Calculated properties

aqueous reaction in which ClO⁻ oxidizes the silicon–silicon bond of Si(OH)F-Si on an edge of the hydrogen-capped ten-silicon cage representing the silicon (100) face, microsolvated by 3 additional waters, etchant at 1 mol L⁻¹, alternative to the lowest-energy path found, oxidation in a single step by ωB97M-V/C-PCM//B3LYP-D4 (remark: this method missed its lab check; only the oxidant's O transfer was searched, and its Cl transfer may be much faster) → Gibbs energy barrier at 25 °C (largest rise from the reactants or any minimum reached first) 31.8 kJ/mol
In-Sb bond oxidation in an aqueous medium with Br$_{2}$ as the oxidizing agent (InSb represented by an InCl$_{2}$(H$_{2}$O)-SbH$_{2}$ cluster), 3 more waters included explicitly, 1 mol dm⁻³ etchant, oxidation proceeds stepwise by ωB97M-V/SMD//B3LYP-D4 (remark: this method missed its lab check; rough, as its top isn't a saddle; the metal has fewer neighbors than in many solids, so may react far more easily than its film; the metal may hold too few waters; ωB97M-V's barriers on metals are below measured ones) → Gibbs energy barrier at 25 °C (largest rise from the reactants or any minimum reached first) 18.8 kJ/mol, log10 of the Eyring rate per bond in s⁻¹ (25 °C, 1 mol/L of etchant) 9.5
water-phase oxidation of Si-Si in the silicon model cluster SiH$_{2}$F-SiH$_{3}$ by peroxyacetic acid with HF, 3 extra explicit H2O, preassociated etchant at 1 mol/L, multistep oxidation by r2SCAN-D4/SMD//B3LYP-D4 (remark: this method missed its lab check) → Gibbs energy barrier at 25 °C (largest rise from the reactants or any minimum reached first) 32.4 kJ/mol, log10 of the Eyring rate per bond in s⁻¹ (25 °C, 1 mol/L of preassociated etchant) 7.1
HBr attack on an In(OH)$_{2}$(H$_{2}$O)-SbH$_{2}$ cluster representing InSb with In–Sb bond rupture in aqueous medium, 3 additional explicit water molecules, 1 M preassociated etchant, incoming ligand binds to the metal first by r2SCAN-D4/SMD//B3LYP-D4 (remark: this method missed its lab check; the metal has fewer neighbors than in many solids, so may react far more easily than its film; the metal may hold too few waters; ωB97M-V's barriers on metals are below measured ones) → Gibbs energy barrier at 25 °C (largest rise from the reactants or any minimum reached first) 125.5 kJ/mol, log10 of the Eyring rate per bond in s⁻¹ (25 °C, 1 mol/L of preassociated etchant) -9.2
aqueous-phase H$_{2}$F$_{3}$⁻-induced scission of the silicon–oxygen bond in Si(OH)$_{3}$-OPO(OH)$_{2}$ (a cluster representing phosphorus-doped silica glass), 3 additional explicit H₂O, etchant at 1 mol L⁻¹, alternative pathway (associative) rather than the lowest found by ωB97M-V/C-PCM//B3LYP-D4 (remark: this method missed its lab check) → Gibbs energy barrier at 25 °C (largest rise from the reactants or any minimum reached first) 49.6 kJ/mol
aqueous-phase scission of the scandium–oxygen bond in Sc(OH)F(H$_{2}$O)-OSc(OH)$_{2}$(H$_{2}$O) (a molecular model for Sc$_{2}$O$_{3}$) by the OH⁻ ion, microsolvated by 3 additional H2O, c(etchant) = 1 mol/L, bond hydrolysis by r2SCAN-D4/SMD//B3LYP-D4 (remark: this method missed its lab check; the metal has fewer neighbors than in many solids, so may react far more easily than its film; the metal may hold too few waters; ωB97M-V's barriers on metals are below measured ones; forms with a further bridge, which can be much lower, were left out) → Gibbs energy barrier at 25 °C (largest rise from the reactants or any minimum reached first) 32.2 kJ/mol, log10 of the Eyring rate per bond in s⁻¹ (25 °C, 1 mol/L of etchant) 7.2
aqueous cleavage of the Si-O bond of SiF-O at a corner of the cube Si8O12, whose other corners bear H (a cluster model of SiO2) by F⁻, with 3 extra explicit water molecules and 1 M etchant, via an associative route by LC-ωPBE-D3(BJ)/SMD//B3LYP-D4 (remark: this method missed its lab check) → Gibbs energy barrier at 25 °C (largest rise from the reactants or any minimum reached first) 78.7 kJ/mol, log10 of the Eyring rate per bond in s⁻¹ (25 °C, 1 mol/L of etchant) -1.0
HF attack on a ScF$_{2}$(H$_{2}$O)-NHSc(OH)$_{2}$(H$_{2}$O) cluster representing ScN with Sc–N bond rupture in aqueous medium, 3 extra explicit H2O, [etchant] = 1 M, incoming ligand coordinates to the metal first by ωB97M-V/SMD//B3LYP-D4 (remark: this method missed its lab check; the metal has fewer neighbors than in many solids, so may react far more easily than its film; the metal may hold too few waters; ωB97M-V's barriers on metals are below measured ones; forms with a further bridge, which can be much lower, were left out) → Gibbs energy barrier at 25 °C (largest rise from the reactants or any minimum reached first) 54.5 kJ/mol, log10 of the Eyring rate per bond in s⁻¹ (25 °C, 1 mol/L of etchant) 3.3
Ti-N bond breaking by aqueous HCl etchant on surface-oxidized Ti nitride (surface cluster model Ti(OH)$_{3}$-NHTi(OH)$_{3}$), 3 additional explicit water molecules, 1 M preassociated etchant, incoming ligand binds to the metal first by ωB97M-V/SMD//B3LYP-D4 (remark: this method missed its lab check; rough, as its top isn't a saddle; the metal has fewer neighbors than in many solids, so may react far more easily than its film; the metal may hold too few waters; ωB97M-V's barriers on metals are below measured ones; forms with a further bridge, which can be much lower, were left out) → Gibbs energy barrier at 25 °C (largest rise from the reactants or any minimum reached first) 25.0 kJ/mol, log10 of the Eyring rate per bond in s⁻¹ (25 °C, 1 mol/L of preassociated etchant) 8.4
HF attack on a Hf(OH)$_{3}$-OHf(OH)$_{3}$ cluster representing HfO$_{2}$ with Hf–O bond rupture in aqueous medium, microsolvated by 3 additional H2O, etchant at 1 M, associative route (new group binds the metal first), not the lowest identified by ωB97M-V/C-PCM//B3LYP-D4 (remark: this method missed its lab check; the metal has fewer neighbors than in many solids, so may react far more easily than its film; the metal may hold too few waters; ωB97M-V's barriers on metals are below measured ones; forms with a further bridge, which can be much lower, were left out) → Gibbs energy barrier at 25 °C (largest rise from the reactants or any minimum reached first) 69.4 kJ/mol
Si–O bond cleavage in the low-k organosilicate cluster model Si(CH$_{3}$)$_{2}$(OH)–OSi(OH)$_{3}$ by HF with H$_{3}$PO$_{4}$ in aqueous solution, associative mechanism, not the lowest pathway located, 3 additional explicit waters, preformed etchant complex at 1 mol/L by r2SCAN-D4/SMD//B3LYP-D4 (remark: this method missed its lab check) → Gibbs energy barrier at 25 °C (largest rise from the reactants or any minimum reached first) 71.3 kJ/mol
aqueous cleavage of the Si-C bond of Si(OH)$_{3}$-CH$_{2}$F (a cluster model of a low-k film, as made or after a plasma) by F⁻, with 3 extra explicit water molecules and 1 M etchant, via an associative route by ωB97M-V/C-PCM//B3LYP-D4 (remark: this method missed its lab check) → Gibbs energy barrier at 25 °C (largest rise from the reactants or any minimum reached first) 118.9 kJ/mol, log10 of the Eyring rate per bond in s⁻¹ (25 °C, 1 mol/L of etchant) -8.0
aqueous-phase scission of the tin–oxygen bond in Sn(OH)$_{2}$F-OSn(OH)$_{3}$ (a molecular model for SnO$_{2}$) by the HF$_{2}$⁻ ion, microsolvated by 3 additional H2O, etchant at 1 M, associative route (new group binds the metal first), not the lowest identified by ωB97M-V/C-PCM//B3LYP-D4 (remark: this method missed its lab check; the metal has fewer neighbors than in many solids, so may react far more easily than its film; the metal may hold too few waters; ωB97M-V's barriers on metals are below measured ones; forms with a further bridge, which can be much lower, were left out) → Gibbs energy barrier at 25 °C (largest rise from the reactants or any minimum reached first) 79.7 kJ/mol
Si–O bond-breaking reaction of the SiO$_{2}$ model cluster Si(OSiH$_{3}$)$_{2}$(OH)-OH with HF and HCl in water, explicit solvation by 3 extra waters, 1 molar etchant in preassociated form, associative channel by ωB97M-V/C-PCM//B3LYP-D4 (remark: this method missed its lab check) → Gibbs energy barrier at 25 °C (largest rise from the reactants or any minimum reached first) 61.1 kJ/mol, log10 of the Eyring rate per bond in s⁻¹ (25 °C, 1 mol/L of preassociated etchant) 2.1
the aqueous cleavage of the Zr-O bond of ZrF3-OZr(OH)3 (a cluster model of ZrO2) by HF with H3O⁺, 3 further explicit waters, etchant at 1 mol/L, its parts already together, an alternative to the lowest path found, a path on which the metal first binds the new group by r2SCAN-D4/SMD//B3LYP-D4 (remark: this method missed its lab check; the metal has fewer neighbors than in many solids, so may react far more easily than its film; the metal may hold too few waters; ωB97M-V's barriers on metals are below measured ones; forms with a further bridge, which can be much lower, were left out) → Gibbs energy barrier at 25 °C (largest rise from the reactants or any minimum reached first) 38.6 kJ/mol
H$_{3}$O⁺-mediated hydrolysis of the Si–O bond of Si(OH)$_{3}$-OH in water, 1 further explicit water, etchant at 1 mol/L, associative path by PBE0-D3(BJ)/SMD//B3LYP-D4 (remark: this method missed its lab check; with so few waters the barrier may be far off) → Gibbs energy barrier at 25 °C (largest rise from the reactants or any minimum reached first) 60.5 kJ/mol, log10 of the Eyring rate per bond in s⁻¹ (25 °C, 1 mol/L of etchant) 2.2
the aqueous cleavage of the Si-O bond of Si(OH)F2-OSiH3 (a cluster model of SiO2) by F⁻, 4 further explicit waters, etchant at 1 mol/L, associative path by r2SCAN-D4/SMD//B3LYP-D4 (remark: this method missed its lab check) → Gibbs energy barrier at 25 °C (largest rise from the reactants or any minimum reached first) 53.2 kJ/mol, log10 of the Eyring rate per bond in s⁻¹ (25 °C, 1 mol/L of etchant) 3.5
oxidation in aqueous solution of the Si-Si bond in Si(OH)F-Si on an edge of a ten-silicon-atom cage capped with H, mimicking a (100) face, by H$_{2}$O$_{2}$ together with HF, 3 further explicit H2O molecules, [etchant] 1 M, preassociated, alternative path, multistep oxidation pathway by r2SCAN-D4/SMD//B3LYP-D4 (remark: this method missed its lab check) → Gibbs energy barrier at 25 °C (largest rise from the reactants or any minimum reached first) 45.0 kJ/mol
splitting of the Si–N linkage of Si(NH$_{2}$)$_{2}$(OH)-NH$_{2}$ (a molecular model of silicon nitride) by a pair of HF molecules in aqueous media, associative mechanism, not the lowest pathway located, 3 additional explicit waters, preformed etchant complex at 1 mol/L by ωB97M-V/SMD//B3LYP-D4 (remark: this method missed its lab check; ωB97M-V's Si-N barriers are far below those from measured etch rates) → Gibbs energy barrier at 25 °C (largest rise from the reactants or any minimum reached first) 48.7 kJ/mol
HF attack on a WO$_{2}$(OH)-OWO$_{2}$OH cluster representing WO$_{3}$ with W–O bond rupture in aqueous medium, no additional explicit waters, 1 M etchant, path with the incoming group binding the metal first by r2SCAN-D4/SMD//B3LYP-D4 (remark: this method missed its lab check; the metal has fewer neighbors than in many solids, so may react far more easily than its film; the metal may hold too few waters; ωB97M-V's barriers on metals are below measured ones; forms with a further bridge, which can be much lower, were left out) → Gibbs energy barrier at 25 °C (largest rise from the reactants or any minimum reached first) 43.9 kJ/mol, log10 of the Eyring rate per bond in s⁻¹ (25 °C, 1 mol/L of etchant) 5.1
aqueous cleavage of the Si-H bond of SiH2(NH2)-H (a cluster model of hydrogen-rich nitride or polysilazane) by water, microsolvated by 3 additional waters, in pure water, associative channel by ωB97M-V/SMD//B3LYP-D4 (remark: this method missed its lab check; probably overstates the barrier, as another protonated group would leave first) → Gibbs energy barrier at 25 °C (largest rise from the reactants or any minimum reached first) 102.7 kJ/mol, log10 of the Eyring rate per bond in s⁻¹ (25 °C, in pure water) -5.2
aqueous cleavage of the Si-O bond of Si(C(CH3)3)(CH3)2-OSiH3 (a cluster model of a silylated oxide or low-k film) by HF with H3O⁺, explicit solvation by 3 extra waters, 1 molar etchant in preassociated form, direct channel, not via an adduct by LC-ωPBE-D3(BJ)/SMD//B3LYP-D4 (remark: this method missed its lab check) → Gibbs energy barrier at 25 °C (largest rise from the reactants or any minimum reached first) 108.6 kJ/mol, log10 of the Eyring rate per bond in s⁻¹ (25 °C, 1 mol/L of preassociated etchant) -6.2
the aqueous cleavage of the In-O bond of In(OH)2(H2O)-OIn(OH)2(H2O) (a cluster model of In2O3) by acid hydrolysis with H3O⁺, 3 further explicit waters, etchant at 1 mol/L, hydrolysis by r2SCAN-D4/SMD//B3LYP-D4 (remark: this method missed its lab check; the metal has fewer neighbors than in many solids, so may react far more easily than its film; the metal may hold too few waters; ωB97M-V's barriers on metals are below measured ones; forms with a further bridge, which can be much lower, were left out) → Gibbs energy barrier at 25 °C (largest rise from the reactants or any minimum reached first) 43.2 kJ/mol, log10 of the Eyring rate per bond in s⁻¹ (25 °C, 1 mol/L of etchant) 5.2
Ge–Si oxidation reaction between ClO⁻ and the GeH$_{2}$(OH)–SiH$_{3}$ molecular cluster model of SiGe in aqueous solution, 3 addl. explicit H2O, 1 M etchant, alt. path (not lowest found), stepwise oxidation by LC-ωPBE-D3(BJ)/SMD//B3LYP-D4 (remark: this method missed its lab check; only the oxidant's O transfer was searched, and its Cl transfer may be much faster; ωB97M-V's barriers for Ge and SiGe are far above those from measured etch rates) → Gibbs energy barrier at 25 °C (largest rise from the reactants or any minimum reached first) 73.1 kJ/mol